Simulation summary

HISS run on CdSnS₂(112̄0) slab (P6₃mc, #186), 9.9 Å thick layer finished: VBM depth below vacuum = 5.9 eV
HSE12 run on SrYAuSe₃(010) slab (P2₁/m, #11), 8.2 Å thick layer finished: VBM depth below vacuum = 6.4 eV